DFT results

According to DFT (r2SCAN), La4GeBi (space group C2/c) has a mean Bader effective charge QB of La of 0.82 e, a mean Bader effective charge QB of Ge of -1.58 e and a mean Bader effective charge QB of Bi of -1.70 e.
At the DFT (r2SCAN) level, Fe2Pd3Ag (space group P4/mmm) shows a N_3d(EF) of Fe in states/(eV·Fe atom) of 1.13, a N_4d(EF) of Pd in states/(eV·Pd atom) of 0.30 and a N_4d(EF) of Ag in states/(eV·Ag atom) of 0.078.
According to DFT (r2SCAN), Tb3Ir4Ge13 (space group Pm-3n) has an electronic DOS at the Fermi energy of 0.34 per eV per atom.
At the DFT (r2SCAN) level, NiCu2 (space group Cmcm) shows a volume-specific absorption cross-section σ_abs/V of a small sphere in H₂O (400–700 nm) of 17 μm²/μm³ and a volume-specific absorption cross-section σ_abs/V of a small sphere in H₂O (700–1350 nm) of 4.2 μm²/μm³.
At the r2SCAN+rVV10 level, FrLuTe4 (space group P4/nbm) shows a mean Bader effective charge QB of Fr of 0.78 e, a mean Bader effective charge QB of Lu of 1.78 e and a mean Bader effective charge QB of Te of -0.64 e.
At the r2SCAN+U level, MgTaMoO6 (space group P42nm) shows a Curie temperature TC of 3.7 K, a magnetic transition temperature (MFA) of 5.4 K, a Curie–Weiss θ of 5.4 K, an energy span of the magnon dispersion of 7.2 meV, a spin-wave stiffness of 12 meV Å² and a micromagnetic exchange stiffness of 0.05 pJ/m.
According to DFT (r2SCAN), K4Ge9O20 (space group I41/a) has a bulk modulus B of 60 GPa.
At the DFT (r2SCAN) level, TiCoPdGa (space group F-43m) shows a perceptual lightness L* of 76, a CIE a* of -1, a CIELAB yellow-blue coordinate b* of 2 and a C*ab of 2.
At the r2SCAN + spin-orbit coupling level, MnCo10B3 (space group Fm-3m) shows an orbital moment of Mn for a-axis magnetisation of 0.013 μB.
At the DFT (r2SCAN) level, La2Cu2O5 (space group P42/m) shows a stiffness matrix element C11 of 219 GPa, a stiffness matrix element C12 of 100 GPa, a stiffness matrix element C13 of 80.7 GPa, a stiffness matrix element C33 of 304 GPa, a stiffness matrix element C44 of 36.8 GPa and a stiffness matrix element C66 of 64.5 GPa.
At the r2SCAN+U level, RaSrCuO3 (space group C2/m) shows a Cu–O nearest-neighbor distance of 1.95 angstrom, a Sr–O nearest-neighbor distance of 2.52 angstrom and a Ra–O nearest-neighbor distance of 2.69 angstrom.
At the DFT (r2SCAN) level, La3Ag5Al6 (space group Pmmn) shows an Ag–Al nearest-neighbor distance of 2.65 angstrom, a distance between nearest aluminum atoms of 2.70 angstrom, a La–Ag nearest-neighbor distance of 3.16 angstrom and a La–Al nearest-neighbor distance of 3.21 angstrom.
According to DFT (r2SCAN), Ta5Nb6Pd (space group Immm) has a real part of the dielectric function at 633 nm of -8.6 and an ε2 at 633 nm of 24.
At the DFT (r2SCAN) level, YbSnF6 (space group R-3) shows a V/N of 18.3 A^3/atom.
At the r2SCAN+rVV10 level, CsLaCdPo3 (space group Cmcm) shows a 5p-projected electron count per Cs site in the occupied bands of 6.0, a centre of gravity of the occupied Cs 5p states with respect to the top of the valence band of -8.62 eV, a 5d-projected electron count per La site in the occupied bands of 1.9, a centre of gravity of the occupied La 5d states with respect to the top of the valence band of -2.05 eV, a 4f-projected electron count per La site in the occupied bands of 0.2 and a centre of gravity of the occupied La 4f states with respect to the top of the valence band of -0.81 eV.
At the DFT (r2SCAN) level, Hf2Au2In (space group P42/mnm) shows a shear modulus of elasticity of 63.1 GPa, a tensile modulus of 165 GPa, a Poisson ratio of 0.31, a ρ of 14.5 g/cm3, a bulk modulus of 145 GPa and a universal elastic anisotropy index of 0.12.